Simulation summary

Task: estimate the transition-state theory on r²SCAN+rVV10 result for the reaction Si-C + NH3 → Si-NH2 + H-C of one molecule with one Si-C bond in a-SiCN:H with 39 at.% H (modeled as Si36N22C28H54) (one bond of length 1.89 Å, chosen for low product energy, between the attacked Si (bound to 1 H, 1 N and 2 C) and the departing C (bound to 1 H and 3 Si, at 90°, 110° and 146° to the bond)) (remark: not checked against measurements; the glass is a bond-switching model; rough, as the saddle's unstable mode wasn't resolved; no tunnelling or back reaction).
Answer: common logarithm of the preexponential factor A in s⁻¹ (T = 900 °C, zero-point contribution included) 9.8